Computed values

Within ωB97M-V/SMD//B3LYP-D4, Si-O bond cleavage in Si(OH)F2-OH by HF in aqueous solution (3 additional explicit water molecules, 1 M etchant, associative mechanism) (remark: this method missed its lab check) is found to have a gas-phase electronic part of the Gibbs energy barrier at 25 °C of 25.7 kJ/mol, a continuum solvation part of the Gibbs energy barrier at 25 °C of -47.2 kJ/mol, a zero-point part of the Gibbs energy barrier at 25 °C of 4.6 kJ/mol, a thermal enthalpy part of the Gibbs energy barrier at 25 °C of -1.0 kJ/mol and an entropic (-TΔS) part of the Gibbs energy barrier at 25 °C of 49.7 kJ/mol. the abstraction GeCl4(g) + H(g) → GeCl3(g) + HCl(g) was studied in transition-state theory with Eckart tunneling on PW6B95-D3(BJ)//ωB97X-D3(BJ), where its log10 of the rate constant in cm³ molecule⁻¹ s⁻¹ (100 °C, high-pressure limit) equals -14.0, its log10 of the rate constant in cm³ molecule⁻¹ s⁻¹ (200 °C, high-pressure limit) equals -13.2, its log10 of the rate constant in cm³ molecule⁻¹ s⁻¹ (300 °C, high-pressure limit) equals -12.6 and its log10 of the rate constant in cm³ molecule⁻¹ s⁻¹ (400 °C, high-pressure limit) equals -12.1. A surface Ru atom (bonded to 6 Al and 4 Ru, and to Cl of the adsorbate; level with the adsorbate-free surface's top heavy atom; one of 3 alike) beside reacted MoOCl4 (split into Cl3MoO (on Al and Ru) and Cl (on Al and Ru)) on clean (110) surface of RuAl (at a coverage of 1.00/nm²) was studied in PBEsol ΔSCF on r²SCAN+rVV10 geometries (remark: its lab check passed, but had no case like this; other products may be lower), where its core-level Ru 3d5/2 binding-energy shift (relative to the substrate's own line) equals -0.04 eV. The [010] step on the (100) surface of aluminum [Fm-3m] (no reconstruction, monolayer-high, from the (301) vicinal surface with 6.0 Å wide terraces) was studied in GGA-PBEsol, where its lowering of the step energy by relaxation (per period) equals 45 meV, its number of missing neighbours per period (within 3.41 Å, beyond the terraces') equals 2, its step period equals 4.02 Å and its step height equals 2.01 Å. Within transition-state theory with Eckart tunneling on CCSD(T)//ωB97X-D3(BJ), the gas-phase silylation SiH(CH3)3 + Si2H6 → CH3Si(CH3)2SiH3 + SiH4 (remark: not checked against measurements) is found to have a log10 of the rate constant in cm³ molecule⁻¹ s⁻¹ (100 °C, high-pressure limit) of -53.7, a log10 of the rate constant in cm³ molecule⁻¹ s⁻¹ (200 °C, high-pressure limit) of -45.4, a log10 of the rate constant in cm³ molecule⁻¹ s⁻¹ (300 °C, high-pressure limit) of -40.0 and a log10 of the rate constant in cm³ molecule⁻¹ s⁻¹ (400 °C, high-pressure limit) of -36.2. Within r2SCAN meta-GGA, an O atom (bonded to 1 Si at 1.61 Å and 1 W at 1.95 Å with an angle of 135°; 2.2 Å into the amorphous SiO2 from the electrode's outer plane) in a stack of amorphous SiO2 layer between (110)-oriented tungsten electrodes with an additional 1.8 oxygen atoms per square nanometre (remark: one small model of the interface; the stack has a lower, rebuilt form) is found to have a Bader charge of O (ground state) of -1.45 e and a gain of electrons on the atom with a core hole (in the bands within about 1 eV of the Fermi level) of -0.03. Within r²SCAN+rVV10, the reaction MoO2(acac)2 → MoO(acac)2* + O* (MoO2(acac)2 = bis(acetylacetonato)dioxomolybdenum) at a full inhibitor layer of butanethiol (bound by BuSH → C4H9S* + ½ H2; 5.9 per nm²) on bare Mo(110) (1.54 nm² cell) (remark: not checked against measurements; from a constrained structure, not a true saddle) is found to have a transition-state energy (relative to the separated reactants) of 4.96 eV, an activation barrier (from the adsorbed state) of 5.78 eV and a shift of the transition-state energy by the inhibitor (inhibited less uninhibited surface, each at its best site) of 11.30 eV. Within HSE06 on r²SCAN geometries, a Zn atom (bonded to 4 O at 1.92 to 2.04 Å) in a-InGaZnO4 (low density, 4.75 g/cc) (pristine structure from quench run 4) (remark: such values missed their lab check; a learned potential made the glass) is found to have a quadrupole coupling C_Q of ⁶⁷Zn of 28.6 MHz. Within DD-r²SCAN, Ir replacing Hf (Ir(Hf)) in monoclinic hafnium oxide [P2_1/c] (overall spin moment 1 μB when the defect charge is -2, 0 μB when it is -3) (remark: one charge is never the lowest (negative U); such values missed their lab check) is found to have a vertical emission energy if radiative (electron capture at charge -2) of 0.81 eV and a vertical photoionization energy (electron release from charge -3) of 2.86 eV. Interstitial W in 2H-MoS2 [P63/mmc] was studied in HSE06 hybrid DFT (remark: a lower state may be missing; this method missed its lab check), where its highest stable charge equals 3 e. the +2 charge state of the peroxide created when holes self-trap in amorphous 2:1:3 In-Ga-Zn oxide (average for sites at the top of the valence band, Fermi energy at the bottom of the conduction band, relative to the film without the defect) was studied in r2SCAN meta-GGA (remark: a learned potential made the glass; not checked against measurements, and a related check on crystals missed), where its formation energy (charge +2) equals 2.52 eV. A freestanding (110) thin film (t = 0.7 nm) of tantalum [Im-3m] (3-atomic-layer slab, ordered O adsorption on the top side at a coverage of 6.5 × 10¹⁴ atoms/cm², conduction along [001] at 300 K) was studied in r2SCAN meta-GGA (remark: not checked against measurements), where its ballistic conductance per width equals 9.73 G₀/nm, its ballistic conductance per cross-sectional area equals 1.07 ×10¹⁵ S/m², its ratio to the bulk's ballistic conductance per area equals 0.610, its ratio to the bulk's conductivity (at the same constant relaxation time) equals 0.454 and its ratio to the clean film's ballistic conductance (along the same crystal direction) equals 0.587. rock-salt niobium carbide [Fm-3m] (r²SCAN geometry) was studied in r2SCAN meta-GGA, where its product ρλ of resistivity and mean free path (constant mean free path) equals 7.16 ×10⁻¹⁶ Ω m². Within PBE0-D3(BJ)//ωB97X-D3(BJ), gaseous PdO(OH)⁻ (triplet, anion of: hydroxooxopalladium) (remark: the singlet is spin-contaminated, so the true gap is probably about twice this) is found to have an electronic energy of the singlet relative to the triplet of 0.33 eV. the dissociation of adsorbed CH3CO into adsorbed CH2CO and H on Ru(0001) was studied in RPBE//rev-vdW-DF2, where its activation barrier from the adsorbed reactant equals 0.69 eV. the decomposition of chemisorbed or physisorbed CH3CH(CH3)NH2 to surface-bound CH3CH(CH3)NH and H on Al/Ni-terminated NiAl(110) was studied in harmonic transition-state theory on r²SCAN+rVV10//rev-vdW-DF2 (remark: the same calculation in rev-vdW-DF2 missed its lab check on barriers), where its log10 of the forward rate constant in s⁻¹ (200 °C) equals 3.3, its log10 of the forward rate constant in s⁻¹ (300 °C) equals 5.0, its log10 of the forward rate constant in s⁻¹ (400 °C) equals 6.2, its log10 of the backward rate constant in s⁻¹ (300 °C, per site at unit coverages) equals 4.2 and its log10 of the reaction probability per collision from the gas (300 °C) equals -1.5. w-GaN:In with In at 16.7% of cation sites ((0001)-oriented film at +3% biaxial strain, single Ga40In8N48 special quasirandom structure, monodomain) was studied in r2SCAN meta-GGA (remark: not checked against measurements), where its piezoelectric constant e33 equals 1.23 C/m², its piezoelectric constant e31 equals -0.16 C/m², its piezoelectric constant e15 equals -0.14 C/m² and its piezoelectric constant e31,f of a clamped film equals -0.51 C/m². gaseous ZnCpCl⁻ (doublet, rearranged, anion of: chloro(cyclopentadienyl)zinc) was studied in ωB97X-D3(BJ), where its zero-point energy equals 2.257 eV. Within rev-vdW-DF2, the reaction SiF2CH3* → CH3* + SiF2* on Si-terminated IrSi(011) (axes b < a < c) (remark: not checked against measurements) is found to have a reaction energy (each species adsorbed separately) of -0.55 eV. Within optB88-vdW//rev-vdW-DF2, the dissociation of adsorbed WO3 into adsorbed WO2 and O on W(110) (remark: the same calculation in rev-vdW-DF2 missed its lab check) is found to have an activation barrier from the adsorbed reactant of 0.53 eV and an energy of the transition state relative to the gas-phase reactant of -5.49 eV. Within PBE0-D3(BJ), gaseous BiI2 is found to have a dipole moment of 2.57 D, a HOMO energy of -6.06 eV, a calculated HOMO-LUMO gap of 2.61 eV, a zero-point energy of 2.4 kJ/mol, a standard entropy at 298 K of 353 J/(mol K) and a harmonic wavenumber of the strongest infrared band of 174 cm-1. The reaction O-[C4H12NSi]* + Ta(NMe2)5 → O-Ta(NMe2)4* + [C4H12NSi]NMe2 (Ta(NMe2)5 = pentakis(dimethylamido)tantalum) at a full inhibitor layer of bis(dimethylamino)dimethylsilane (bound by SiMe2(NMe2)2 + H* → SiC4H12N* + C2H7N; 0.7 per nm²) on methyl-functionalized amorphous SiO2 (model of SiOCH) with 2.8 Si-CH3/nm² and 1.4 OH/nm² (simulation cell cross-section 1.45 nm²) was studied in HSE06-D3(BJ)//r²SCAN+rVV10 (remark: not checked against measurements; a higher saddle may lie on the way; from a constrained structure, not a true saddle; one patch of a glass that a learned potential made; the slab may have a lower form), where its transition-state energy (relative to the separated reactants) equals 2.39 eV and its activation barrier (from the adsorbed state) equals 3.23 eV. Within HSE06 on r²SCAN geometries, an O atom (neighbours Zn at 2.05 Å (which has 5 O), Zn at 2.21 Å (4 O), In at 2.23 Å (6 O), In at 2.37 Å (6 O); 2.5 Å from the defect) at interstitial H (charge 0; as H on metal; nearest metals Zn at 1.7 Å, In at 2.2 Å, Zn at 2.6 Å, Ga at 3.0 Å and Ga at 3.2 Å) in amorphous In-Ga-Zn-O (In:Ga:Zn = 5:1:3) (remark: a learned potential made the glass; the structure isn't a minimum in HSE06; this form is never the stable one in HSE06) is found to have an isotropic ¹⁷O hyperfine coupling of -33.2 MHz, a principal ¹⁷O hyperfine value (smallest in size) of -7.7 MHz, a principal ¹⁷O hyperfine value (middle in size) of -8.2 MHz and a principal ¹⁷O hyperfine value (largest in size) of -83.8 MHz. Within RPBE//r²SCAN+rVV10, the ligand transfer Cl* + Sn(acac)2 → acac* + SnCl(acac), which hands acac to a top Mg atom (originally bonded to 5 Cl) on MgCl2(10-14) (1.56 nm² cell) (remark: not checked against measurements) is found to have an adsorption energy before reaction (negative if bound) of -0.18 eV, a reaction energy (from the separated reactants to the separated products) of -0.43 eV, a reaction energy (from the separated reactants to the adsorbed products, before desorption) of 0.60 eV and a desorption energy of the gaseous product of -1.04 eV. Within PBE0-D3(BJ)//ωB97X-D3(BJ), the gas-phase dissociative electron attachment e⁻ + GaMe3(OH2) → GaMe2(OH2)⁻ (as loosely held pieces) + CH3 (remark: not checked against measurements) is found to have a thermochemical threshold energy at 0 K of 2.09 eV. Within r²SCAN+rVV10, the reaction Al* + 3 F* + 3 HBr(g) → Al vacancy + AlBr3(g) + 3 HF(g) at a top Al atom (originally bonded to 5 F) on α-AlF3(01-12) at its fivefold site (1.92 nm² cell) (remark: this method missed its lab check on which materials etch) is found to have an overall reaction energy per atom removed of 6.36 eV. Within r2SCAN meta-GGA, an In atom (bonded to 5 O; to 6 O without the defect; 3.90 Å from the defect) at an O vacancy holding one H (charge +1; as H on metal; the missing O was bonded to 1 In, 1 Ga and 2 Zn; nearest metals Ga at 1.7 Å, In at 2.2 Å, Zn at 2.9 Å, Zn at 3.0 Å and Zn at 3.0 Å) in amorphous In-Ga-Zn-O (In:Ga:Zn = 3:1:2) (remark: not checked against measurements; a learned potential made the glass; includes a lasting rearrangement of the glass; without the cell's charged background, about 0.2 eV higher per unit of positive charge; with the core hole its sign may differ) is found to have an initial-state In 1s binding-energy shift (relative to its element's mean in the defect-free film) of -0.03 eV and an initial-state In 1s binding-energy shift (relative to the same atom without the defect) of 0.04 eV. polar orthorhombic (Pca21) Hf0.5Zr0.5O2 with Y on 6.25% of the cation sites and F on 3.12% of the anion sites (no applied stress, Hf15Zr15Y2O62F2 quasirandom supercell (one configuration), homogeneous reversal via polar-spacer layer interchange) was studied in DFT-LDA (remark: the same calculation in r2SCAN+rVV10 missed its lab check; real films switch at far lower fields), where its intrinsic coercive field from the path's steepest slope (forward) equals 12.6 MV/cm and its intrinsic coercive field from the path's steepest slope (backward) equals 8.8 MV/cm. the gas-phase reaction TeHF → TeH + F was studied in a collision-limit estimate on ωB97M-V//PBE0-D3(BJ) (remark: not checked against measurements; spin-orbit coupling is treated only roughly), where its log10 of an upper bound on the high-pressure rate constant in s⁻¹ (200 °C) equals -20.8, its log10 of an upper bound on the high-pressure rate constant in s⁻¹ (300 °C) equals -14.4 and its log10 of an upper bound on the high-pressure rate constant in s⁻¹ (400 °C) equals -9.9. Within r2SCAN meta-GGA, Si-substituted HfO2 (monoclinic, P21/c) with a Si cation fraction of 6.25% (in-plane cell vectors of the polar phase's (111) plane scaled by -1% biaxial strain, own orientation of lowest energy, one special quasi-random Hf30Si2O64 cell) (remark: not checked against measurements; the monoclinic phase is strongly distorted) is found to have a mean static permittivity (at fixed strain) of 22.3, a static permittivity normal to the film (at fixed strain, with its long axis at about 55° to the film's normal, its twofold axis at about 55° to the film's normal and the normal within its acute angle) of 19.7, a mean optical permittivity of 4.47, a lowest principal static permittivity (at fixed strain) of 15.4, a middle principal static permittivity (at fixed strain) of 21.9 and a highest principal static permittivity (at fixed strain) of 29.5. the gas-phase dissociative ionization e⁻ + Te(iPr)2 → Te(iPr)⁺ + iPr + 2 e⁻ was studied in PBE0-D3(BJ)//ωB97X-D3(BJ) (remark: not checked against measurements), where its thermochemical threshold energy at 0 K equals 10.02 eV. Within ωB97M-V/SMD//B3LYP-D4, the second transition state in the aqueous cleavage of the Si-Si bond of Si(OH)3-SiH2OH (a cluster model of silicon) by OH⁻ (3 further explicit waters, etchant at 1 mol/L, associative path; at this point: Si-Si breaks) is found to have a Si-Si Wiberg bond order (bond to the leaving group) of 0.40, an intrinsic atomic orbital charge on the central Si of 1.76 e and an intrinsic atomic orbital charge on the leaving Si of 0.30 e.